DFT results

ωB97M-V//ωB97X-D3(BJ) run on the gas-phase dissociation HfCp2(OH)2⁻ → HfCp(OH)2 + Cp⁻ (remark: not checked against measurements; more diffuse functions might bind the anion more; the ion is at best metastable) finished: dissociation energy at 0 K = 1.44 eV
ωB97M-V//ωB97X-D3(BJ) run on the gas-phase dissociation SiH3(SiMe3)⁺ → SiH3⁺ + SiMe3 (remark: not checked against measurements) finished: dissociation energy at 0 K = 2.81 eV
ωB97M-V//ωB97X-D3(BJ) run on gas-phase fragmentation reaction [Nb(NH₂)₅]⁺ → [NH₂]⁺ + Nb(NH₂)₄ (remark: not checked against measurements) finished: dissociation energy at 0 K = 6.27 eV
ωB97M-V//ωB97X-D3(BJ) run on gas-phase dissociation GeMeF3⁺ → GeF3 + CH3⁺ (remark: not checked against measurements) finished: dissociation energy at 0 K = 1.44 eV
ωB97M-V//ωB97X-D3(BJ) run on gas-phase fragmentation reaction [AlH(NH₃)]⁺ → [NH₃]⁺ + AlH (remark: not checked against measurements) finished: dissociation energy at 0 K = 4.01 eV
ωB97M-V//ωB97X-D3(BJ) run on the gas-phase dissociation SiMe(OMe)2⁺ → SiMe(OMe)⁺ + OCH3 (remark: not checked against measurements) finished: dissociation energy at 0 K = 5.26 eV
ωB97M-V//ωB97X-D3(BJ) run on gas-phase reaction Ga(OSiH₃)⁻ → Ga + SiH₃O⁻ (remark: not checked against measurements; more diffuse functions might bind the anion more; the ion is at best metastable) finished: dissociation energy at 0 K = 1.74 eV
ωB97M-V//ωB97X-D3(BJ) run on dissociation of gaseous SiFClBrI⁺ into SiFBrI and Cl⁺ (remark: not checked against measurements) finished: dissociation energy at 0 K = 7.71 eV
ωB97M-V//ωB97X-D3(BJ) run on gas-phase dissociation SnF(dmamp)⁺ → Sn(dmamp) + F⁺, dmamp: 1-dimethylamino-2-methyl-2-propoxo (remark: not checked against measurements) finished: dissociation energy at 0 K = 14.67 eV
ωB97M-V//ωB97X-D3(BJ) run on gas-phase dissociation GeCl3(NHtBu)⁻ → GeCl3 + NHtBu⁻ (remark: not checked against measurements) finished: dissociation energy at 0 K = 4.02 eV
ωB97M-V//ωB97X-D3(BJ) run on gas-phase dissociation GaMe2(CF3)⁻ → GaMe2 + CF3⁻ (remark: not checked against measurements) finished: dissociation energy at 0 K = 2.10 eV
ωB97M-V//ωB97X-D3(BJ) run on gas-phase dissociation WCl5(NHMe)⁻ → WCl4(NHMe)⁻ + Cl (remark: not checked against measurements; far from the other functionals) finished: dissociation energy at 0 K = 2.70 eV
ωB97M-V//ωB97X-D3(BJ) run on dissociation of gaseous POI₂⁺ into PI₂ and O⁺ (remark: not checked against measurements) finished: dissociation energy at 0 K = 10.41 eV
ωB97M-V//ωB97X-D3(BJ) run on the gas-phase dissociation TiCl(OMe)3⁻ → TiCl(OMe)2 + OCH3⁻ (remark: not checked against measurements) finished: dissociation energy at 0 K = 3.45 eV
ωB97M-V//ωB97X-D3(BJ) run on gas-phase dissociation BH3(NCMe)⁺ → BH3⁺ + MeCN, NCMe: acetonitrile (remark: not checked against measurements) finished: dissociation energy at 0 K = 3.93 eV
ωB97M-V//ωB97X-D3(BJ) run on gas-phase dissociation AlMePh⁻ → AlPh + CH3⁻ (remark: not checked against measurements) finished: dissociation energy at 0 K = 2.91 eV